Formula, Symmetry, System, Method, Remark, Result, experimental value
ScMnPt2, I4/mmm, -, PBEsol+DMFT, -, largest local d moment surviving at long times in the paramagnet 3.878 μB; highest instantaneous on-site magnetic moment of the d electrons 3.975 μB, -
Ga1 O1 Ti2, R3m, -, r2SCAN+D3(BJ)-ATM, -, mean atomic volume 12.6 Å^3/atom, -
Ca1 I4 K2, C2/m, -, DFT-PBEsol, -, formation energy -1.70 eV/atom, -
Si2 Te1, Cmcm, -, DFT (LDA), -, calculated electronic band gap 0.00 eV, -
Mg1 S3 Zn2, P-3m1, -, DFT-r2SCAN, -, mean atomic volume 16.7 Å^3/atom, -
MgZn2O3, I4/mmm, -1.6% biaxial strain in the (001) plane, DFT-PBEsol, -, E(ε) − E(0) 4.591 meV/atom; average in-plane stress (tensile positive) -4.715 GPa, -
Pt1 S3 Se3 Zr2, P3m1, -, optB88-vdW, -, mean atomic volume 23.4 Å^3/atom, -
AgAlSiS4, I-4, -, DFT (LDA), -, mean atomic volume 20.5 Å^3/atom, -
BaSO4, I41/amd, -, PET-OMat-S (machine-learned potential), -, bulk modulus B0 52 GPa, "BaSO4 (barite, Pnma): bulk modulus = 54.5 GPa (adiabatic)"
SiSSe, I212121, -, DFT-r2SCAN, without LO-TO splitting, highest-frequency Γ mode without LO–TO splitting 531 cm^-1, -
Cu1 La1 Si1, P6₃/mmc, -, DFT-HSE06, -, lowest zone-center optical phonon frequency (negative if imaginary) 84.67 cm^-1, -
marcasite-type CuSe₂, -, -, DFT-PBEsol, -, λe-ph 0.485; electron mean free path λ (300 K) 5.500 nm, -
Al1 La6 Si1 Zn4, I4/mmm, -, SevenNet-l3i5 (machine-learned potential), -, bulk modulus B0 50 GPa, -
S2 Sn1, Fd-3m, -, DFT-r2SCAN, -, mean atomic volume 23.7 Å^3/atom, -
NiAgPb4, P4/mmm, -, MACE-MPA-0 (machine-learned potential), without LO-TO splitting, highest-frequency Γ mode without LO–TO splitting 109 cm^-1, -
Hf1 Rh2 Zn1, Pmmm, -, rev-vdW-DF2, doubtful: it includes the strain energy of another functional's geometry, formation energy -0.80 eV/atom, -
V4IBr7, P3m1, -, rVV10, not the ground state, CBM effective mass 1.07 mₑ, -
Cd3 Mg1, Pm-3m, -, vdW-DF-cx, -, density of states within about 0.2 eV of the Fermi energy 0.357 states/eV per atom; Fermi velocity averaged over the Fermi surface 12.66 10⁵ m/s, -
1T-VTe2, P-3m1, -, r2SCAN+D3(BJ), -, total magnetic moment per atom 0.41 μB/atom, -
Pb1 Si1 Sn2, I-42d, +1% strain applied along the [110] axis, AM05, -, density of states within about 0.2 eV of the Fermi energy 0.082 states/eV per atom, -
O7 Si2 Sr1 Ti1, Cmcm, +1.5% strain applied along the [001] axis, r2SCAN+D3(BJ)-ATM, -, E(ε) − E(0) 2.274 meV/atom; applied uniaxial stress (σ > 0 for tension) 3.935 GPa, -
Li1 Mg1 Na1 S2, I-4m2, -, DFT (LDA), -, CBM effective mass 0.30 mₑ, -
Cd1 S1, P4₂/mnm, -, DFT-r2SCAN, -, lattice parameter along the a axis 7.129 Å; c lattice constant 4.197 Å; ρ 4.500 g/cm^3; mean nearest-neighbor separation 2.516 Å; S–neighbour distance averaged over the 4 closest atoms 2.550 Å, "Cd1 S1 (greenockite, P63mc): density = 4.9 g/cm³ (298 K)"
Al1 B1 N1 P1, P3m1, -3% strain applied along the [1-100] axis, DFT-r2SCAN, -, mean atomic volume 11.2 Å^3/atom, -